First-principles data

Formula	Case	Functional	Remark	Result
clean InAs(110) surface	reaction SiH4(g) → SiH3* + H* (dissociative adsorption; SiH3 goes to the As atom and H to the In atom) at two bonded surface atoms (bare In and bare As), 1.57 nm² slab cell	r2SCAN+rVV10	not checked against measurements	ΔE_ads before reaction (negative if bound) -0.32 eV; reaction energy relative to the separated reactants 0.64 eV; E(product, best site found) − E(separated reactants) -0.45 eV
Ge(100)-(2×1), with one F on each dimer atom	etch step (*Ge)2GeF2 + H2O(g) → (*Ge)GeF2(OH) + *GeH (H2O breaking the Ge-Ge back bond; once the site has reacted with 1 F2), 1.28 nm² cell	HSE06-D3(BJ)//r2SCAN+rVV10 with a ωB97M-V cluster correction	not checked against measurements	energy of adsorption before reaction (negative = favourable) -0.73 eV; reaction energy from separated reactants to product 0.08 eV
Si0.5Ge0.5(100)-(2×1):F (one F per dimer atom)	etch step (*Si)GeF3 + HF(g) → *SiH + GeF4(g) (HF breaking the last Ge-Si back bond; once the site has reacted with 2 F2), at the Ge that starts bonded to F at 1.70, F at 1.76, F at 1.76, F at 2.27 and Si at 2.37 Å, whose 2.37 Å bond breaks, 1.22 nm² cell	r2SCAN+rVV10	not checked against measurements; one random arrangement of the alloy	energy of adsorption before reaction (negative = favourable) -0.41 eV
otherwise bare GaAs(110)	reaction AsH3(g) + Cl* → AsH2* + HCl(g) (exchange with a surface group; the molecule's H atom bonds to the surface group's Cl atom, and the rest of the molecule stays on the surface) at a surface Ga atom, As-H at a neighbouring site, 1.35 nm² periodic surface cell	rev-vdW-DF2//r2SCAN+rVV10	not checked against measurements	ΔE_ads before reaction (negative if bound) -0.68 eV; net reaction energy including product desorption, from separated reactants to separated products 0.80 eV; reaction energy from separated reactants to adsorbed products, before desorption 0.47 eV; product desorption energy 0.32 eV
α-quartz SiO2(10-10) with 7.6 × 10¹⁴ vicinal silanols cm⁻²	etch step (*O)3SiF + HF(g) → (*O)2SiF2 + *OH (HF breaking the Si-O back bond), periodic slab with a lateral area of 1.31 nm²	rev-vdW-DF2//r2SCAN+rVV10	not checked against measurements	energy of adsorption before reaction (negative = favourable) -0.65 eV; reaction energy from separated reactants to product -0.34 eV
bare α-Al2O3(0001)	reaction WCl5 → WCl4* + Cl* (dissociative adsorption), periodic cell with a 1.37 nm² cross section	rev-vdW-DF2//r2SCAN+rVV10	not checked against measurements; includes a rearrangement of the surface	pre-reaction adsorption energy (negative = energetically favorable) -2.97 eV
amorphous Si2N2O with 1.7 NH2, 3.4 OH and 3.4 NH per nm²	etch step (*N)(*O)2Si(NH2) + HF(g) → (*N)(*O)2SiF + NH3(g) (HF replacing NH2, with a neighbouring group of the surface as the proton's relay), at the Si that starts bonded to O at 1.63, O at 1.64, N at 1.71 and N at 1.72 Å, whose 1.71 Å bond breaks, 1.18 nm² cell	r2SCAN+rVV10	not checked against measurements; one patch of a glass that a learned potential made; one site of one small amorphous model; the surface is metastable, as it has a lower form	energy of adsorption before reaction (negative = favourable) -0.99 eV
diamond(001) (2×1), H-covered apart from the site	reaction B(CH3)3(g) → B(CH3)2* + CH3* (dissociative adsorption) at the two atoms of one dimer (bare C and bare C), 1.01 nm² slab cell	rev-vdW-DF2//r2SCAN+rVV10	not checked against measurements	ΔE_ads before reaction (negative if bound) -0.34 eV; reaction energy relative to the separated reactants -2.12 eV
β-Si3N4(0001) with respective NH2 and NH surface densities of 6.0 and 6.0 nm⁻²	reaction N-H* + Ge(OEt)4 → N-Ge(OEt)3* + EtOH (first ligand exchange), periodic cell with a 1.50 nm² cross section	rev-vdW-DF2//r2SCAN+rVV10	not checked against measurements	pre-reaction adsorption energy (negative = energetically favorable) -0.79 eV; reaction energy after byproduct desorption, relative to the separated reactants -0.39 eV; reaction energy at the best site found, after byproduct desorption and relative to the separated reactants -0.48 eV; reaction energy from isolated reactants to adsorbed products (before desorption) -0.72 eV; gaseous product desorption energy 0.33 eV
clean InP(111)A-2×2	reaction PH2C(CH3)3(g) → PHC(CH3)3* + H* (dissociative adsorption; PHC(CH3)3 goes to the In atom and H to the P atom) at two bonded surface atoms (bare In and bare P), 1.80 nm² cell	rev-vdW-DF2//r2SCAN+rVV10	not checked against measurements	ΔE_ads before reaction (negative if bound) -0.71 eV; reaction energy relative to the separated reactants -0.55 eV
α-AlF3(01-12) at its sixfold-coordinated site	ligand transfer F* + SiBr4 → Br* + SiFBr3, which hands Br to a top Al atom (originally bonded to 6 F), lateral cell area of 1.92 nm²	ωB97M-V//r2SCAN+rVV10	not checked against measurements	adsorption energy of the reactant in the initial state, negative when bound -0.69 eV; reaction energy ΔE = E(separated products) − E(separated reactants) -0.21 eV; reaction energy from the separated reactants to the adsorbed products, before desorption -0.84 eV; E_des of the gaseous product 0.63 eV
hydroxylated rutile SnO2(110), with 4.7 terminal OH and 4.7 bridging OH per nm²	etch step *Sn + *OH + HF(g) → *Sn-F + H2O(g) (HF turning OH into H2O), periodic slab with a lateral area of 1.29 nm²	RPBE//r2SCAN+rVV10	not checked against measurements; sensitive to the slab's thickness	energy of adsorption before reaction (negative = favourable) -0.33 eV; reaction energy ΔE_r (free reactants → free products) -0.31 eV; E(separated products) − E(separated reactants) at the best site found -0.31 eV
LiF(100) surface	ligand transfer F* + Sn(CH3)4 → CH3* + SnF(CH3)3, which hands CH3 to a top Li atom (originally bonded to 5 F), lateral cell area of 1.18 nm²	ωB97M-V//r2SCAN+rVV10	not checked against measurements	adsorption energy of the reactant in the initial state, negative when bound -0.36 eV; reaction energy ΔE = E(separated products) − E(separated reactants) 2.48 eV; reaction energy from the separated reactants to the adsorbed products, before desorption 2.00 eV; E_des of the gaseous product 0.48 eV
H-terminated Ge(001)-(2×1)	reaction SnCl4(g) + H* → SnCl3* + HCl(g) (exchange with a surface group; the two bonds swap partners) at a surface Sn atom next to Ge, 2.56 nm² slab cell	HSE06-D3(BJ)//r2SCAN+rVV10 with a ωB97M-V cluster correction	not checked against measurements	ΔE_ads before reaction (negative if bound) -0.59 eV; net reaction energy including product desorption, from separated reactants to separated products -0.80 eV; reaction energy from separated reactants to adsorbed products, before desorption -1.00 eV; product desorption energy 0.20 eV
clean silicon (111) surface with a 2×2 array of adatoms	reaction H2S(g) → SH* + H* (dissociative adsorption; SH goes to the Si adatom and H to the Si rest atom) at an adatom and the nearest rest atom (bare Si and bare Si), 1.54 nm² slab cell	rev-vdW-DF2//r2SCAN+rVV10	not checked against measurements	ΔE_ads before reaction (negative if bound) -0.36 eV; reaction energy relative to the separated reactants -2.08 eV
chlorinated monoclinic HfO2(-111), with 9.2 Cl per nm²	ligand transfer Cl* + Htfac → tfac* + HCl (tfac = trifluoroacetylacetonate), which hands tfac to a top Hf atom (originally bonded to 4 O and 3 Cl), 1.31 nm² cell	ωB97M-V//r2SCAN+rVV10	not checked against measurements; includes the strain of a crowded layer	adsorption energy of the reactant in the initial state, negative when bound -0.62 eV
fluorinated bixbyite Y2O3(111), with 9.3 F per nm²	etch step *YF3 + HF(g) → *YF3-F + H (on 1 O), where F is shared with Y (HF splitting its H-F bond), 1.94 nm² cell	HSE06-D3(BJ)//r2SCAN+rVV10	not checked against measurements; the surface has many forms, and lower ones may exist	energy of adsorption before reaction (negative = favourable) -0.79 eV; reaction energy from separated reactants to product 0.08 eV
clean α-MoO3(010)	ligand transfer O* + PF5 → O-PF4* + F*, which hands F to a top Mo atom (originally bonded to 6 O), lateral cell area of 1.29 nm²	rev-vdW-DF2//r2SCAN+rVV10	not checked against measurements; the slab may be too thin	adsorption energy of the reactant in the initial state, negative when bound -0.18 eV
Sc2O3 (bixbyite), (111) surface, no adsorbates	ligand transfer O* + SO2Cl2 → O-SO2Cl* + Cl*, which hands Cl to a top Sc atom (originally bonded to 5 O), lateral cell area of 1.67 nm²	rev-vdW-DF2//r2SCAN+rVV10	not checked against measurements	adsorption energy of the reactant in the initial state, negative when bound -0.74 eV
otherwise clean AlN(10-10)	reaction N2H4(g) + H* → N2H3* + H2(g) (exchange with a surface group; the molecule's H atom bonds to the surface group's H atom, and the rest of the molecule stays on the surface) at a surface Al atom, 1.23 nm² cell	rev-vdW-DF2//r2SCAN+rVV10	not checked against measurements	pre-reaction adsorption energy (negative = energetically favorable) -2.68 eV; reaction energy after byproduct desorption, relative to the separated reactants -0.93 eV; reaction energy from isolated reactants to adsorbed products (before desorption) -1.15 eV; gaseous product desorption energy 0.22 eV
hydroxylated monoclinic-phase ZrO2(-111) at 4.5 bridging OH per nm²	reaction O-Zr(NEt2)3* + H2O → O-Zr(NEt2)2(OH)* + HNEt2 (co-reactant's ligand exchange; following O-H* + Zr(NEt2)4 → O-Zr(NEt2)3* + HNEt2; the grafted Zr is bonded to two O of the surface), periodic cell with a 1.33 nm² cross section	HSE06-D3(BJ)//r2SCAN+rVV10	not checked against measurements	pre-reaction adsorption energy (negative = energetically favorable) -1.20 eV; reaction energy at the best site found, after byproduct desorption and relative to the separated reactants -0.96 eV
(10-10) face of GaN with no preadsorbed species	etch step CF3I(g) → CF3 (on 1 Ga) + I (on 1 Ga), where the CF3 is held only through its F, with no bond from its C to the surface (CF3I breaking its C-I bond), periodic slab with a lateral area of 0.99 nm²	r2SCAN+rVV10	not checked against measurements	energy of adsorption before reaction (negative = favourable) -1.00 eV
3C-SiC(001)-2×1, otherwise covered with H	reaction SiH3CH3(g) → SiH2CH3* + H* (dissociative adsorption) at the two atoms of one dimer (bare Si and bare Si), 1.52 nm² slab cell	rev-vdW-DF2//r2SCAN+rVV10	not checked against measurements	ΔE_ads before reaction (negative if bound) -0.61 eV; reaction energy relative to the separated reactants -2.84 eV
clean Re(0001)	reaction W(CO)6 → W(CO)5* + CO* (dissociative adsorption), 1.05 nm² slab cell	rev-vdW-DF2//r2SCAN+rVV10	not checked against measurements	ΔE_ads before reaction (negative if bound) -2.99 eV; reaction energy relative to the separated reactants -2.93 eV; E(product, best site found) − E(separated reactants) -3.71 eV
TiN(111) terminated by a full NH layer at the next N lattice sites	reaction N-H* + GaMe3 → N-GaMe2* + CH4 (first ligand exchange), 0.93 nm² slab cell	RPBE//r2SCAN+rVV10	not checked against measurements	ΔE_ads before reaction (negative if bound) 0.37 eV; net reaction energy including product desorption, from separated reactants to separated products -0.29 eV; reaction energy from separated reactants to adsorbed products, before desorption -0.16 eV; product desorption energy -0.13 eV
bixbyite-structure In2O3(111) surface hydroxylated with 3.4 bridge-bonded OH per nm²	reaction O-H* + SnBr4 → O-SnBr3* + HBr (first ligand exchange), 1.78 nm² slab cell	rev-vdW-DF2//r2SCAN+rVV10	not checked against measurements	ΔE_ads before reaction (negative if bound) -1.36 eV; net reaction energy including product desorption, from separated reactants to separated products 0.19 eV; E(separated products, best site found) − E(separated reactants) -0.22 eV; reaction energy from separated reactants to adsorbed products, before desorption -0.27 eV; product desorption energy 0.46 eV
otherwise bare GaSb(110)	reaction AsH3(g) + CH3* → AsH2* + CH4(g) (exchange with a surface group; the molecule's H atom bonds to the surface group's C atom, and the rest of the molecule stays on the surface) at a surface Ga atom, Sb-H at a neighbouring site, 1.58 nm² periodic surface cell	HSE06-D3(BJ)//r2SCAN+rVV10	not checked against measurements	ΔE_ads before reaction (negative if bound) -0.90 eV; net reaction energy including product desorption, from separated reactants to separated products -1.07 eV; reaction energy from separated reactants to adsorbed products, before desorption -1.33 eV; product desorption energy 0.26 eV
clean monoclinic WO3(001) surface	etch step CH2F2(g) → CH2F (on 1 O) + F (on 1 W) (CH2F2 breaking its C-F bond), lateral cell area of 1.08 nm²	ωB97M-V//r2SCAN+rVV10	not checked against measurements	adsorption energy of the reactant in the initial state, negative when bound -0.61 eV; reaction energy from the separated reactants to the product -0.47 eV